DFT results

Formula; Symmetry; System; Functional; Remark; Result
ZrSiO4; I41/amd; vacancy of O next to interstitial H, charge 0, spin 1/2, about Cs symmetry, nucleus: O with 1 Si at 1.62 Å and 2 Zr at 2.12 to 2.25 Å, 4.42 Å from the atom with the most spin, mean of 2 alike; HSE06 hybrid DFT; "this charge is never the stable one; the sign means little, as η is near 1"; "CQ(¹⁷O) 2.50 MHz; asymmetry parameter η 0.93"
InGaZnO4; P2/m; vacancy of O next to a vacancy of O, Ga and Zn ordered in rows, charge +1, spin 1/2, on the O site with 3 In and 1 Zn at a mean 2.12 Å and the O site with 3 In and 1 Zn at a mean 2.12 Å, about C2h symmetry, nucleus: O with 2 Ga at 1.90 to 1.91 Å and 1 Zn at 1.95 Å, 3.21 Å from the atom with the most spin, mean of 2 alike; r2SCAN on HSE06 geometries; this charge is never the stable one; "CQ(¹⁷O) 5.51 MHz; integrated spin magnetization in the atom's Voronoi volume 0.025 electrons"
monoclinic hafnium oxide; P2₁/c, no. 14; Hf-site Si adjacent to Hf-site Si, charge +1, spin 1/2, about C1 symmetry, nucleus: O with 3 Hf at 2.02 to 2.17 Å, 4.8 Å from the atom with the most spin; HSE06 hybrid DFT; the sign means little, as η is near 1; "CQ(¹⁷O) -0.63 MHz; asymmetry parameter η 0.99"
diamond (carbon); -; Mg at a substitutional site adjacent to O at a substitutional site, charge +1, spin 3/2, about Cs symmetry, nucleus: O with 2 C at 1.42 Å and 1 Mg at 1.72 Å, part of the defect, 2.09 Å from the atom with the most spin; r2SCAN on HSE06 geometries; the ground state is unsure; "CQ(¹⁷O) -12.4 MHz; integrated spin magnetization in the atom's Voronoi volume 0.100 electrons"
beta-gallium oxide; C2/m, no. 12; Ga-site Al adjacent to Ga-site Li, charge +1, spin 3/2, on the Ga site with 4 O at a mean 1.84 Å and the Ga site with 6 O at a mean 2.00 Å, about C1 symmetry, nucleus: O with 2 Ga at 1.90 to 2.01 Å and 1 Li at 1.92 Å, 2.97 Å from the atom with the most spin; r2SCAN on HSE06 geometries; the ground state is unsure; "CQ(¹⁷O) -10.7 MHz; integrated spin magnetization in the atom's Voronoi volume 0.748 electrons"
B1 magnesium oxide; -; Mg-site Ga adjacent to O-site N, charge -1, spin 1/2, about C4v symmetry, nucleus: O with 5 Mg at 2.02 to 2.11 Å and 1 Ga at 2.22 Å, 2.22 Å from the atom with the most spin, mean of 4 alike; r2SCAN on HSE06 geometries; this charge is never the stable one; "CQ(¹⁷O) -0.64 MHz; integrated spin magnetization in the atom's Voronoi volume 0.063 electrons"
rutile germanium dioxide; P4₂/mnm, no. 136; Ge-site Co, charge -2, spin 3/2, about D2h symmetry, nucleus: O with 2 Ge at 1.81 Å and 1 Co at 2.01 Å, 2.01 Å from the atom with the most spin, mean of 4 alike; r2SCAN on HSE06 geometries; -; "CQ(¹⁷O) -7.03 MHz; integrated spin magnetization in the atom's Voronoi volume 0.048 electrons"
zircon-type hafnium silicate; -; Si-site B adjacent to interstitial H, charge +1, spin 1/2, about C1 symmetry, nucleus: O with 1 B at 1.55 Å and 2 Hf at 2.33 to 2.46 Å, with the most spin; r2SCAN on HSE06 geometries; -; "CQ(¹⁷O) -10.9 MHz; integrated spin magnetization in the atom's Voronoi volume 0.735 electrons"
α-alumina; R3̄c, no. 167; Al-site Zr adjacent to Al-site Zr, charge +1, spin 1/2, about D3 symmetry, nucleus: O with 3 Al at 1.85 to 2.00 Å and 1 Zr at 2.02 Å, 2.02 Å from the atom with the most spin, mean of 6 alike; PBEsol on HSE06 geometries; the sign means little, as η is near 1; CQ(¹⁷O) 2.43 MHz
rutile (titanium dioxide); -; Ti-site Ni, charge +2, spin 1, about Cs symmetry, nucleus: O with 1 Ni at 1.87 Å and 2 Ti at 1.93 to 2.10 Å, 2.6 Å from the atom with the most spin; r2SCAN on HSE06 geometries; "a lower, rearranged state exists; the ground state is unsure"; "CQ(¹⁷O) -7.41 MHz; integrated spin magnetization in the atom's Voronoi volume 0.054 electrons"
cubic yttrium oxide; Ia3̄, no. 206; Y-site Zn, charge +1, spin 1, on the Y site with 6 O at a mean 2.28 Å, about C2 symmetry, nucleus: O with 1 Zn at 2.00 Å and 3 Y at 2.29 to 2.33 Å, 3.02 Å from the atom with the most spin, mean of 2 alike; r2SCAN on HSE06 geometries; a lower, rearranged state exists; "CQ(¹⁷O) -2.79 MHz; integrated spin magnetization in the atom's Voronoi volume 0.035 electrons"
ordered Hf₀.₅Zr₀.₅O₂; Pc, no. 7; Zr-site Al adjacent to O-site N, polar orthorhombic phase, Hf and Zr in alternate (001) planes, charge +1, spin 1/2, on the O site with 1 Hf and 2 Zr at a mean 2.11 Å, about C1 symmetry, nucleus: O with 1 Al at 1.92 Å and 2 Hf at 2.06 to 2.13 Å, 2.68 Å from the atom with the most spin; r2SCAN on HSE06 geometries; -; "CQ(¹⁷O) 1.78 MHz; integrated spin magnetization in the atom's Voronoi volume 0.019 electrons"
Si2N2O; Cmc21; Co on Si's site, charge 0, spin 5/2, about C1 symmetry, nucleus: O with 1 Si at 1.60 Å and 1 Co at 1.78 Å, 1.78 Å from the atom with the most spin; r2SCAN on HSE06 geometries; -; "CQ(¹⁷O) -3.19 MHz; integrated spin magnetization in the atom's Voronoi volume 0.290 electrons"
monoclinic zirconia; P2₁/c, no. 14; Zr-site Nb, charge -1, spin 1, about C1 symmetry, nucleus: O with 3 Zr at 2.15 to 2.22 Å and 1 Nb at 2.28 Å, 2.28 Å from the atom with the most spin; r2SCAN on HSE06 geometries; -; "CQ(¹⁷O) 0.43 MHz; integrated spin magnetization in the atom's Voronoi volume 0.046 electrons"
quartz (silica); P3₂21, no. 154; Si-site P adjacent to Si-site Sn, charge 0, spin 1/2, about C1 symmetry, nucleus: O with 1 Si at 1.60 Å and 1 Sn at 2.02 Å, 2.02 Å from the atom with the most spin; r2SCAN on HSE06 geometries; -; "CQ(¹⁷O) 3.88 MHz; integrated spin magnetization in the atom's Voronoi volume 0.184 electrons"
zinc-blende indium phosphide; -; P-site O adjacent to interstitial H, charge +1, spin 1/2, about C3v symmetry, nucleus: O with 1 H at 0.99 Å and 3 In at 2.39 to 2.41 Å, part of the defect, 0.99 Å from the atom with the most spin; r2SCAN on HSE06 geometries; this charge is never the stable one; "CQ(¹⁷O) -4.09 MHz; integrated spin magnetization in the atom's Voronoi volume 0.069 electrons"